Simulation summary

| crystal | system | method | remark | Hill average of the bulk modulus, KH [GPa] | Hill shear modulus, GH [GPa] |
|---|---|---|---|---|---|
| polar orthorhombic (Pca21) HfO2 with Er on 12.5% of the cation sites and compensating vacancies on 3.12% of the O sites | stress-free, one quasi-random Hf28Er4O62 cell | LDA | not checked against measurements | 225 | 94 |